Calculations on monoclinic Bi7S12Sb [Pm] with HSE06+D3 yield an energy of mixing from Sb2S3 and Bi2S3 in the Pnma structure of 1.917 meV/atom.